Relaxed structures from a DFT study of the P vacancy at the perfect screw dislocation in InP (F-43m)

They can include metastable forms and reference structures, such as a clean host or a free molecule. Learned potentials proposed many of the starting structures, and made any amorphous part.

The defect in the dipole's cell (In288P287, charge -1), relaxed in r2SCAN:
575
Lattice="22.1075 -20.4519 2.0873 21.4886 20.4519 -2.0897 0 0 16.707" pbc="T T T"
In 31.321 10.629 -1.014
P 14.384 9.755 -0.843
P 28.904 9.808 -0.802
In 14.386 7.194 -0.729
In 16.798 10.602 -0.655
P 19.253 6.373 -0.551
P 26.505 6.405 -0.607
P 21.65 9.8 -0.574
In 24.061 10.669 -0.612
P 16.793 13.156 -0.631
In 26.461 14.099 -0.636
In 21.663 7.242 -0.524
P 24.05 13.229 -0.54
In 19.199 14.026 -0.521
In 19.287 3.82 -0.388
P 19.178 16.579 -0.358
In 21.576 17.46 -0.326
In 35.135 0.321 -0.023
In 42.338 0.41 0.019
P 21.476 20.006 -0.027
In 6.013 0.494 0.11
In 31.332 0.554 0.287
P 26.764 -3.799 0.396
In 14.699 -3.077 0.411
P 5.913 3.034 0.417
In 29.18 -2.913 0.489
In 37.401 3.755 0.485
P 12.347 -4.051 0.739
P 35.016 2.852 0.702
In 8.322 3.849 0.676
P 31.633 -7.2 0.837
In 12.284 -6.572 0.823
P 8.326 6.416 0.776
In 32.553 7.235 0.95
P 10.747 9.782 0.999
P 32.551 9.798 1.047
In 10.743 7.218 1.119
P 9.837 -7.26 1.189
In 34.025 -6.321 1.186
In 13.169 10.601 1.22
P 33.991 -3.737 1.252
P 30.113 6.51 1.272
In 27.702 10.68 1.319
P 13.231 2.892 1.373
In 30.121 3.979 1.359
P 15.611 6.349 1.399
P 18.015 9.762 1.45
P 27.699 13.248 1.413
P 11.15 -0.614 1.522
In 18.026 7.204 1.519
In 25.295 7.266 1.486
P 25.285 9.827 1.462
In 20.426 10.63 1.514
In 15.579 13.999 1.453
P 4.94 -3.792 1.647
In 36.429 -3.033 1.626
In 7.337 -2.882 1.569
P 27.744 3.015 1.647
In 15.628 3.787 1.573
P 22.883 6.397 1.568
P 20.412 13.187 1.568
In 22.82 14.058 1.567
P 20.503 2.963 1.731
In 22.908 3.839 1.723
P 22.784 16.613 1.746
In 13.462 0.383 2.001
In 20.607 0.418 2.049
In 27.727 0.449 1.989
P 18.21 -0.466 2.104
P 36.32 -0.498 2.073
P 25.348 -0.418 2.064
In 2.367 0.449 2.086
In 38.726 0.389 2.113
P 7.228 -0.36 2.178
P 20.795 -17.492 2.41
In 23.195 -16.607 2.416
P 23.106 -3.838 2.38
In 18.285 -3.017 2.379
In 25.511 -2.954 2.43
P 15.886 -3.895 2.525
P 38.66 2.928 2.526
In 4.71 3.872 2.523
P 23.176 -14.05 2.566
In 18.328 -13.262 2.617
In 25.583 -13.179 2.642
In 20.736 -9.826 2.614
P 20.729 -7.268 2.555
In 23.136 -6.391 2.558
P 15.921 -14.13 2.731
P 18.328 -10.7 2.673
P 25.587 -10.618 2.665
P 28.005 -7.178 2.707
In 15.895 -6.451 2.666
P 30.463 -3.747 2.686
In 11.037 -3.023 2.7
In 27.995 -9.736 2.803
P 9.548 3.122 2.837
In 13.487 -9.861 2.896
P 13.491 -7.304 2.927
In 30.426 -6.317 2.885
In 33.793 3.787 2.867
P 33.784 6.356 2.985
In 9.478 0.585 3.089
P 35.28 -7.297 3.25
In 31.274 0.618 3.17
In 31.333 10.67 3.172
In 8.627 -6.339 3.322
P 11.981 6.347 3.26
In 32.853 -2.99 3.447
P 31.354 3.155 3.423
In 11.985 3.776 3.386
In 28.903 7.303 3.401
P 14.378 9.764 3.358
P 28.907 9.859 3.402
P 8.663 -3.762 3.519
In 14.392 7.202 3.46
In 16.796 10.603 3.527
In 26.462 14.083 3.535
P 19.246 6.355 3.626
P 26.498 6.435 3.58
P 21.648 9.787 3.6
In 24.061 10.656 3.564
P 16.788 13.159 3.557
P 24.051 13.216 3.633
P 37.684 -3.903 3.684
P 16.856 2.924 3.712
In 26.521 3.878 3.713
In 21.658 7.228 3.65
In 19.194 14.03 3.664
In 3.697 -2.957 3.783
In 40.077 -3.022 3.835
P 24.119 3.001 3.833
In 19.27 3.797 3.794
P 19.163 16.584 3.837
In 21.561 17.467 3.863
P 40.009 -0.475 4.14
P 29.034 -0.346 4.082
In 16.908 0.385 4.133
In 24.187 0.454 4.137
P 14.466 -0.485 4.248
P 3.518 -0.422 4.171
P 21.809 -0.445 4.156
In 42.393 0.413 4.181
P 21.446 20.011 4.193
In 35.275 0.389 4.273
In 5.893 0.45 4.254
In 21.897 -2.992 4.449
P 24.418 -17.456 4.486
In 19.573 -16.65 4.529
P 19.498 -3.874 4.477
In 19.521 -6.428 4.641
P 26.744 -3.784 4.566
In 14.637 -3.032 4.587
In 29.146 -2.871 4.642
P 5.934 3.014 4.598
P 19.555 -14.091 4.689
P 26.797 -14.024 4.736
In 21.96 -13.214 4.663
P 21.956 -10.655 4.705
In 24.365 -9.78 4.741
P 17.117 -7.302 4.74
P 24.359 -7.221 4.666
P 32.961 -0.61 4.67
In 37.434 3.774 4.669
In 17.121 -9.859 4.777
In 26.769 -6.341 4.76
In 14.712 -13.281 4.854
In 29.205 -13.171 4.918
P 14.716 -10.725 4.941
P 29.205 -10.616 4.907
P 12.196 -3.777 4.891
P 35.038 2.897 4.876
In 8.318 3.96 4.899
P 31.633 -7.25 5.013
In 12.233 -6.373 4.995
P 8.31 6.493 4.968
In 31.626 -9.805 5.135
In 32.547 7.212 5.118
P 10.747 9.79 5.182
P 32.548 9.78 5.217
In 10.749 7.229 5.295
P 9.834 -7.213 5.375
In 34.082 -6.557 5.356
P 34.148 -4.043 5.405
In 13.169 10.598 5.441
P 30.123 6.434 5.458
In 27.686 10.689 5.518
P 13.213 2.829 5.586
In 30.124 3.871 5.562
P 15.605 6.321 5.581
P 18.017 9.751 5.625
P 25.276 9.824 5.647
P 27.679 13.247 5.604
In 15.577 13.991 5.65
In 7.362 -2.929 5.72
In 18.02 7.191 5.696
In 25.286 7.263 5.68
In 20.428 10.625 5.688
P 20.422 13.183 5.74
In 22.831 14.06 5.739
P 4.951 -3.812 5.816
In 36.495 -3.079 5.797
P 27.718 3.04 5.819
In 15.615 3.754 5.763
P 22.876 6.398 5.751
P 20.505 2.962 5.91
In 22.909 3.843 5.909
P 22.804 16.617 5.914
In 9.455 0.549 6.043
In 27.803 0.499 6.129
P 18.208 -0.477 6.209
P 36.556 -0.55 6.23
P 25.407 -0.399 6.241
In 20.598 0.414 6.206
P 7.115 -0.42 6.303
In 2.352 0.447 6.312
In 38.887 0.383 6.297
In 13.358 0.345 6.434
In 18.272 -3.023 6.541
P 20.804 -17.493 6.589
In 23.2 -16.611 6.591
P 23.111 -3.831 6.567
In 25.513 -2.939 6.612
P 23.181 -14.054 6.743
P 20.732 -7.262 6.741
In 23.14 -6.386 6.74
P 15.875 -3.909 6.658
P 38.683 2.915 6.701
In 4.704 3.871 6.678
In 18.336 -13.252 6.797
In 25.586 -13.18 6.821
P 25.58 -10.624 6.842
In 20.74 -9.82 6.796
In 15.891 -6.465 6.828
P 30.397 -3.803 6.816
P 15.93 -14.117 6.92
P 18.332 -10.691 6.859
P 27.983 -7.21 6.875
P 32.968 -0.633 6.921
In 13.481 -9.868 7.034
In 27.992 -9.765 6.974
P 13.478 -7.308 7.025
In 30.397 -6.356 7.04
P 9.539 2.987 6.967
In 11.042 -3.131 7.133
In 33.754 3.755 7.061
P 33.769 6.33 7.157
In 32.836 -3.145 7.364
P 11.966 6.345 7.434
In 31.322 10.632 7.35
P 35.273 -7.303 7.514
In 8.606 -6.357 7.519
In 11.938 3.779 7.539
P 14.39 9.735 7.546
P 11.151 -0.613 7.613
P 31.348 2.976 7.597
In 14.388 7.178 7.641
In 28.91 7.266 7.572
P 28.901 9.825 7.579
P 8.613 -3.797 7.736
In 16.803 10.591 7.706
In 24.061 10.669 7.746
P 16.802 13.145 7.736
In 26.462 14.1 7.724
P 19.253 6.372 7.806
P 26.499 6.418 7.765
In 21.663 7.241 7.833
P 21.65 9.799 7.782
P 24.051 13.229 7.816
In 19.206 14.021 7.836
P 37.664 -3.914 7.908
P 16.887 2.935 7.897
In 26.53 3.86 7.928
In 40.051 -3.021 8.034
In 3.717 -2.946 7.951
P 24.122 2.995 8.018
In 19.287 3.819 7.971
P 19.181 16.572 8.004
In 21.576 17.455 8.032
In 35.146 0.27 8.236
P 3.616 -0.405 8.349
P 21.801 -0.434 8.337
P 28.911 -0.421 8.271
In 17.106 0.406 8.308
In 24.209 0.447 8.317
P 21.482 20.001 8.343
P 14.773 -0.534 8.401
P 39.938 -0.488 8.425
In 42.326 0.404 8.408
In 31.264 0.52 8.437
In 6.015 0.495 8.466
In 21.886 -2.983 8.627
P 24.408 -17.454 8.672
In 19.584 -16.643 8.71
P 19.481 -3.866 8.652
P 26.735 -3.806 8.739
In 21.964 -13.216 8.839
P 24.358 -7.23 8.846
In 19.509 -6.423 8.82
In 14.7 -3.077 8.767
In 29.146 -2.928 8.829
P 5.914 3.035 8.774
In 37.394 3.726 8.826
P 19.56 -14.089 8.865
P 26.799 -14.022 8.917
P 21.958 -10.658 8.883
In 24.366 -9.785 8.921
P 17.1 -7.295 8.921
In 26.767 -6.356 8.935
In 14.693 -13.272 9.034
In 17.104 -9.858 8.957
P 35.007 2.795 9.017
In 8.322 3.853 9.031
In 29.201 -13.148 9.13
P 14.689 -10.704 9.117
P 29.208 -10.594 9.097
P 12.348 -4.051 9.096
P 8.328 6.421 9.132
P 31.622 -7.221 9.183
In 12.285 -6.571 9.181
In 31.634 -9.784 9.316
In 32.557 7.199 9.299
P 10.746 9.792 9.357
P 32.55 9.767 9.399
P 9.838 -7.257 9.548
In 34.02 -6.375 9.54
In 10.745 7.226 9.475
P 33.997 -3.798 9.572
P 30.137 6.415 9.634
In 13.163 10.625 9.59
P 13.23 2.892 9.729
In 30.178 3.859 9.725
In 27.697 10.686 9.692
P 15.613 6.345 9.765
P 18.019 9.759 9.811
P 25.281 9.83 9.823
P 27.697 13.253 9.776
In 15.578 14.017 9.803
In 7.34 -2.881 9.924
P 11.15 -0.614 9.876
In 15.628 3.785 9.932
P 22.879 6.399 9.928
In 18.027 7.202 9.877
In 25.289 7.27 9.855
In 20.428 10.629 9.871
P 20.416 13.185 9.925
In 22.822 14.058 9.923
P 4.943 -3.791 10.003
In 36.417 -2.993 9.961
P 27.766 2.995 10.003
P 20.503 2.961 10.09
In 22.907 3.842 10.09
P 22.788 16.611 10.101
P 25.419 -0.411 10.442
In 13.46 0.383 10.356
In 20.608 0.417 10.418
In 27.827 0.438 10.4
In 2.37 0.45 10.445
P 18.211 -0.468 10.465
P 36.083 -0.519 10.497
P 7.234 -0.358 10.531
In 38.535 0.333 10.496
P 23.111 -3.837 10.738
In 18.285 -3.019 10.738
P 20.788 -17.497 10.78
In 23.189 -16.609 10.779
In 25.517 -2.952 10.793
P 23.174 -14.052 10.926
P 20.729 -7.271 10.911
In 23.137 -6.391 10.915
P 15.885 -3.9 10.881
P 38.603 2.885 10.89
In 4.712 3.878 10.879
In 18.319 -13.275 10.971
In 25.582 -13.177 10.999
P 18.324 -10.711 11.029
P 25.589 -10.615 11.021
In 20.731 -9.831 10.97
In 15.892 -6.457 11.024
P 30.437 -3.733 11.004
P 15.912 -14.155 11.081
P 28.008 -7.17 11.056
In 11.037 -3.023 11.055
In 27.997 -9.729 11.156
In 30.433 -6.307 11.227
P 9.552 3.126 11.191
In 33.777 3.722 11.215
In 13.484 -9.876 11.253
P 13.488 -7.316 11.283
In 31.657 0.218 11.326
P 33.776 6.298 11.332
In 9.483 0.59 11.443
In 31.331 10.651 11.522
P 35.271 -7.267 11.626
In 32.804 -2.747 11.598
P 11.982 6.356 11.615
In 8.627 -6.339 11.68
P 31.417 2.836 11.724
In 11.987 3.783 11.74
In 28.925 7.253 11.748
P 14.376 9.782 11.718
In 14.389 7.216 11.818
P 28.913 9.82 11.753
P 8.663 -3.763 11.875
P 26.506 6.42 11.934
In 16.796 10.614 11.88
In 24.057 10.66 11.922
P 16.784 13.17 11.908
In 26.459 14.089 11.892
P 37.663 -3.888 12.03
P 19.244 6.354 11.982
In 21.654 7.231 12.007
P 21.646 9.789 11.958
P 24.05 13.218 11.99
In 19.193 14.033 12.016
In 3.699 -2.955 12.137
P 16.855 2.92 12.068
In 19.267 3.797 12.149
In 26.54 3.861 12.069
In 40.06 -3.024 12.187
P 24.132 2.994 12.188
P 19.16 16.587 12.184
In 21.559 17.467 12.212
P 29.257 -0.362 12.433
P 39.959 -0.477 12.467
P 3.53 -0.42 12.523
P 21.835 -0.445 12.514
In 16.901 0.382 12.488
In 24.224 0.446 12.503
In 42.351 0.409 12.524
P 21.447 20.013 12.519
P 14.46 -0.489 12.602
In 5.901 0.455 12.606
P 24.419 -17.454 12.844
P 19.502 -3.879 12.833
In 21.903 -2.993 12.808
In 19.525 -16.679 12.889
P 26.76 -3.785 12.921
In 14.634 -3.036 12.942
In 34.564 0.223 12.923
P 19.533 -14.115 13.045
In 21.941 -13.227 13.019
P 24.364 -7.223 13.021
In 19.518 -6.435 12.997
In 29.165 -2.877 13.01
P 5.941 3.019 12.95
In 37.343 3.682 13.033
P 26.803 -14.016 13.091
P 21.95 -10.664 13.06
In 17.111 -9.875 13.132
In 24.361 -9.783 13.096
P 17.115 -7.315 13.095
In 26.777 -6.341 13.116
In 14.701 -13.316 13.211
P 12.193 -3.784 13.244
In 29.211 -13.154 13.273
P 14.709 -10.755 13.295
P 29.216 -10.596 13.261
In 12.23 -6.381 13.348
P 34.914 2.822 13.286
In 8.323 3.971 13.251
P 8.317 6.506 13.32
P 31.636 -7.203 13.362
In 31.636 -9.766 13.487
In 32.546 7.181 13.466
P 10.749 9.816 13.531
In 10.754 7.251 13.646
P 32.545 9.755 13.565
P 9.832 -7.228 13.727
In 34.048 -6.367 13.663
P 34.062 -3.807 13.663
P 30.148 6.321 13.777
In 13.155 10.674 13.77
P 13.213 2.83 13.938
In 30.195 3.722 13.866
P 15.606 6.322 13.93
In 27.688 10.682 13.856
In 18.019 7.196 14.049
In 25.287 7.258 14.025
P 18.016 9.756 13.977
P 25.277 9.819 13.997
In 20.426 10.629 14.043
P 27.679 13.241 13.952
In 15.567 14.021 13.99
In 36.468 -3.014 14.126
In 7.363 -2.926 14.073
In 15.614 3.756 14.116
P 22.875 6.398 14.101
P 20.42 13.187 14.093
In 22.828 14.064 14.094
P 4.951 -3.807 14.171
P 27.75 3.001 14.158
P 20.505 2.961 14.259
In 22.91 3.842 14.253
P 22.801 16.62 14.265
In 9.458 0.553 14.396
In 20.593 0.413 14.548
In 27.929 0.463 14.471
P 18.205 -0.481 14.557
P 36.431 -0.5 14.554
P 25.49 -0.401 14.587
In 38.793 0.382 14.594
P 7.119 -0.417 14.657
In 2.353 0.449 14.653
In 13.355 0.346 14.787
P 20.786 -17.497 14.941
In 23.187 -16.613 14.942
P 23.126 -3.831 14.922
In 18.27 -3.027 14.893
P 15.873 -3.915 15.011
In 25.534 -2.94 14.972
In 4.706 3.874 15.027
P 23.178 -14.055 15.095
In 20.727 -9.834 15.149
P 20.732 -7.272 15.094
In 23.142 -6.389 15.094
P 38.655 2.91 15.059
In 18.298 -13.288 15.151
In 25.585 -13.174 15.173
P 18.319 -10.719 15.213
P 25.588 -10.616 15.194
P 28.008 -7.186 15.232
In 15.887 -6.471 15.18
P 30.454 -3.747 15.185
P 15.891 -14.183 15.279
In 28.002 -9.745 15.328
P 9.541 2.991 15.319
In 13.475 -9.882 15.386
P 13.475 -7.32 15.377
In 30.423 -6.303 15.405
P 33.057 -0.389 15.427
In 11.04 -3.131 15.486
In 33.717 3.775 15.455
P 33.761 6.349 15.529
In 32.868 -2.892 15.722
P 35.242 -7.207 15.821
P 11.967 6.351 15.782
In 8.605 -6.361 15.868
In 11.94 3.783 15.889
In 28.919 7.244 15.867
P 11.149 -0.614 15.966
P 31.328 2.994 16.024
P 8.611 -3.8 16.087
P 37.647 -3.884 16.236
P 16.887 2.934 16.247
In 3.715 -2.942 16.303
In 26.539 3.845 16.253
In 40.046 -3.017 16.377
P 24.124 2.992 16.356
In 24.206 0.443 16.623
P 39.948 -0.474 16.7
P 3.612 -0.403 16.696
P 21.798 -0.437 16.671
P 28.976 -0.404 16.665
In 17.104 0.405 16.656
P 14.772 -0.535 16.751
P 24.41 -17.452 17.017
P 19.482 -3.867 17.002
In 21.887 -2.985 16.974
In 19.56 -16.649 17.058
P 19.551 -14.094 17.216
In 21.956 -13.218 17.189
P 21.957 -10.66 17.234
P 24.365 -7.228 17.199
In 19.509 -6.425 17.17
P 26.803 -14.019 17.267
In 17.102 -9.859 17.308
In 24.366 -9.784 17.272
P 17.1 -7.296 17.272
In 26.776 -6.351 17.29
In 14.687 -13.275 17.388
In 29.205 -13.14 17.482
P 14.688 -10.705 17.47
P 29.214 -10.586 17.45
In 31.638 -9.765 17.671
